DFT results

| crystal | system | theory | remark | indium-115 quadrupolar coupling C_Q [MHz] | asymmetry ηQ of the quadrupole coupling tensor |
|---|---|---|---|---|---|
| InGaZnO₄ with an amorphous structure | In atom (with a share of the trapped electrons; neighbours O at 2.08, 2.11, 2.12 and 2.63 Å; nearest metal In at 2.68 Å; 3.21 Å from the defect) at interstitial H (charge -1; as a hydroxyl; nearest metals Ga at 2.5 Å, Zn at 2.7 Å, In at 3.0 Å, In at 3.2 Å and Zn at 3.6 Å) | DFT (r2SCAN) | such values missed their lab check, which had only other elements; a learned potential made the glass; metals trap two of the electrons, and in HSE06 such forms are almost never as stable as charge +1; includes a lasting rearrangement of the glass; the sign means little, as η is near 1 | 213 | 0.90 |